We ran HSE on a C atom (bonded to 4 Si at 1.85 to 1.89 Å; 0.7 Å into the 4H-SiC from the interface at the C face (000-1) of 4H-SiC) in a stack of SiO<sub>2</sub>/4H-SiC (polar faces, model 2) (remark: one small model of the interface) and found that its ground-state intrinsic atomic orbital (IAO) charge on the carbon atom is -1.11 e.